Calculated properties

Compound	Case	Functional	Remark	Result
NiCp2 adsorbed on bare Mo(110)	coverage 0.89 per nm², intact	r2SCAN+rVV10	this method missed its lab check; partly dissociated, with a bond stretched by over 18%; at best metastable, as a reacted form is lower in r2SCAN+rVV10	energy of adsorption, negative when adsorption is favorable -5.18 eV
adsorbed RuH2(PF3)4 on Ru(0001) with preadsorbed NH at 5.7 per nm²	1.59 nm² cell	RPBE//rev-vdW-DF2	the same calculation in rev-vdW-DF2 missed its lab check on clean surfaces; an adsorbed state may be short-lived; only a state on top of the layer, and a chemisorbed one may have been missed; it may split as it lands	Ead (negative = bound) 0.33 eV
CO adsorbed on Al-terminated γ-TiAl(110) precovered with 17.5 Al per nm²	1.37 nm² cell	rev-vdW-DF2	this method missed its lab check on clean surfaces	Ead (negative = bound) -0.73 eV; coverage-induced change in adsorption energy from the clean surface (positive if weaker) 0.87 eV
CHF3 on unpassivated GaAs(110)	coverage 0.74 per nm², intact	rev-vdW-DF2//r2SCAN+rVV10	the same calculation in r2SCAN+rVV10 missed its lab check	energy of adsorption, negative when adsorption is favorable -0.20 eV